Calculated properties

harmonic transition-state theory on rev-vdW-DF2 gives the reaction Ru(C2H5)Cp(CO)2* → Ru(C2H5)Cp(CO)* + CO* on Ru(0001) precovered with 10.1 H per nm² (slab area 1.59 × 10⁻¹⁴ cm² per cell) (remark: this method missed its lab check on clean surfaces' barriers; the search may have missed a lower arrangement of the layer; may be too fast, as any rise to the separated fragments isn't counted) a log10(k_1/s⁻¹), forward step, T = 200 °C of 11.0, a log10(k_1/s⁻¹), forward step, T = 300 °C of 11.3, a log10(k_1/s⁻¹), forward step, T = 400 °C of 11.5 and a log10 of the reactive uptake coefficient at 300 °C, excluding site blocking by the layer of 0.0.
PBE0-D3(BJ) predicts that the gas-phase reaction Al(vinyl)3 → AlH(vinyl)2 + C2H2 has an absolute wavenumber of the transition state's imaginary normal mode of 629 cm⁻¹, a C-H distance of the breaking bond at the TS of 1.865 angstrom, an Al-C distance of the breaking bond at the TS of 2.139 angstrom and a r‡(Al···H), forming of 1.645 angstrom.
DLPNO-CCSD(T)/CBS//B3LYP-D4 plus ωB97M-V/SMD solvation gives the aqueous reaction H2O + Si(GeH3)3(OSiH3) → Si(OH)(GeH3)2(OSiH3) + GeH4 (undissociated molecules at 1 mol/L in pure water, no explicit solvent) (remark: checked against only a few measurements) a Δ_rG(25 °C) of -79.5 kJ/mol.
HSE06-D3(BJ)//r2SCAN+rVV10 predicts that a neutral C atom on Si's site in H-covered Si(001)-2×1 (slab model with a 2.36 nm² lateral cell) (remark: r2SCAN+rVV10 missed its lab check) has a segregation energy from layer 9 to layer 6, negative if favorable of -0.03 eV.
r²SCAN predicts that a Zn atom (bonded to 4 O; 3.50 Å from the defect) (the higher in shift of 2 such) at an O vacancy holding one H (charge -1; as H on metal; the missing O was bonded to 3 Ga; nearest metals Ga at 1.4 Å, In at 2.1 Å, Zn at 2.4 Å, Ga at 3.3 Å and Ga at 3.4 Å) in amorphous In-Ga-Zn oxide (In:Ga:Zn = 1:3:2) (remark: not checked against measurements; a learned potential made the glass; metals trap two of the electrons, and in HSE06 such forms are almost never as stable as charge +1; without the cell's charged background, about 0.2 eV higher per unit of positive charge; with the core hole its sign may differ) has an initial-state Zn 1s core-level binding energy shift relative to the Zn average in the defect-free film of 0.53 eV and a Zn 1s binding energy shift in the initial-state approximation, relative to the same atom without the defect of 0.04 eV.
PBEsol + Landauer transport gives an interstitial O solute at the symmetric Σ5 (210) grain boundary with tilt axis [001] in CsCl-structure NiAl (boundary loaded with 2.73 solute atoms per nm²) (remark: the same calculation in r2SCAN missed its lab check on pure metals' clean boundaries; may not be converged) an excess specific resistance relative to the clean boundary of 0.112 fΩ m², a RA of 0.895 fΩ m², a 1 − T̄ (T̄ = mean electron transmission probability) of 47.8 % and an area-normalised Landauer conductance, G/A of 0.5339 ×10¹⁵ S/m².
harmonic transition-state theory on r2SCAN+rVV10//rev-vdW-DF2 predicts that the reaction CH2C* → CHC* + H* on Si-terminated TaSi2(10-12) (remark: the same calculation in rev-vdW-DF2 missed its lab check on barriers; the surface itself rearranges) has a log10(k_1/s⁻¹), forward step, T = 200 °C of 2.6, a log10(k_1/s⁻¹), forward step, T = 300 °C of 4.5, a log10(k_1/s⁻¹), forward step, T = 400 °C of 5.9 and a common logarithm of the rate constant of the back reaction in s⁻¹ per site, at 300 °C and unit coverages of 3.0.
rev-vdW-DF2//r2SCAN+rVV10 gives the reaction BH2* → BH* + H* (decomposition of an adsorbed fragment; the group's H moves to a surface Ge atom that is bonded to its site, and its B atom bonds to a surface Ge atom that is bonded to its site) at neighbouring atoms of two dimers in one row (Ge-BH2 and Ge-H) on otherwise clean Ge(001)-2×1 (2.56 nm² cell) (remark: r2SCAN+rVV10 missed its lab check on barriers; other bonds change too; the surface rearranged as it relaxed) a reaction barrier referenced to the starting point of the path of 1.38 eV and a barrier for the reverse reaction of 0.52 eV.
RPBE gives an isolated Mo adatom on Cu(100) whose top layer contains Ti at a fraction of 1/4 (remark: the same calculation in r2SCAN+rVV10 missed its lab check on metal adatoms; the adatom is metastable, as it's lower once it enters or rearranges the surface; the added element's arrangement is assumed) an adsorption energy referenced to the isolated gas-phase atom (negative if bound) of -3.392 eV.
transition-state theory with Eckart tunneling on r2SCAN-D4//ωB97X-D3(BJ) predicts that the homogeneous gas-phase silylation step MoBr4 + SiH4 → Mo(SiH3)Br3 + HBr (remark: not checked against measurements) has a log₁₀ of the second-order rate constant (cm³ molecule⁻¹ s⁻¹) in the infinite-pressure limit at 100 °C of -28.9, a log₁₀ of the second-order rate constant (cm³ molecule⁻¹ s⁻¹) in the infinite-pressure limit at 200 °C of -25.4, a log₁₀ of the second-order rate constant (cm³ molecule⁻¹ s⁻¹) in the infinite-pressure limit at 300 °C of -23.0 and a log₁₀ of the second-order rate constant (cm³ molecule⁻¹ s⁻¹) in the infinite-pressure limit at 400 °C of -21.3.
r2SCAN with semicore states gives an In atom (bonded to 6 O at 2.08 to 2.31 Å) in amorphous In-Zn oxide (In:Zn = 5:1) (defect-free, quenched sample 1) (remark: such values missed their lab check, which had only other elements; a learned potential made the glass) a C_Q (e²qQ/h) of ¹¹⁵In of 224 MHz.
ωB97M-V/SMD//B3LYP-D4 predicts that the aqueous cleavage of the B-N bond of B(OH)2-NHB(NH2)2 (a cluster model of boron nitride) by F⁻ (1 M etchant, 3 more waters treated explicitly, associative channel) (remark: this method missed its lab check) has a free energy of the pre-reaction complex with respect to the isolated reactants at 25 °C of 24.5 kJ/mol, a ΔG_TS1 relative to the sum of the isolated reactants (B–F bond making, T = 25 °C) of 68.1 kJ/mol, a relative Gibbs energy of intermediate 1 (adduct, 25 °C, separated reactants = 0) of 49.5 kJ/mol, a Gibbs free energy change from the isolated reactants to the second transition state (hydrogen transfer) at 25 °C of 70.3 kJ/mol, a relative free energy at 25 °C of the adduct formed as the second intermediate, with the sum of the isolated reactants set to zero of 60.7 kJ/mol and a Gibbs free energy change at 25 °C from the isolated reactants to the third transition state (transfer of hydrogen) of 69.0 kJ/mol.
r²SCAN gives N substituting for Au in an off-center position in AuAl2 [Fm-3m] a defect relaxation volume (192-site supercell) of -8.0 Å³, a d_min(defect–Al) of 1.95 angstrom, an off-centre displacement of the N defect atom from its site of 1.25 angstrom and a Bader charge of the N defect atom of -2.55 e.
r2SCAN+rVV10 predicts that Ni on free-standing divacancy graphene (remark: this method missed its lab check) has an adsorption energy at the most stable site, relative to the isolated atom (positive = bound) of 6.50 eV, an adsorption energy at the most stable site relative to bulk Ni, negative if more stable than the bulk of -1.66 eV and an energy of the lowest-energy site referenced to the adatom on the pristine sheet of -5.31 eV.
r2SCAN-D4//ωB97X-D3(BJ) gives the gas-phase dissociative electron attachment e⁻ + ScCp2 → ScCp⁻ + Cp (remark: not checked against measurements) a thermochemical threshold at 0 K of 3.81 eV.
scalar-relativistic CCSD(T) gives a neutral Ru atom interacting with a neutral Pb atom in vacuum (lowest-energy state found, with respect to the isolated atoms) (remark: not checked against measurements; lacks spin-orbit coupling, which matters here) a pair potential V(r) at r = 2.4 Å of -2.207 eV.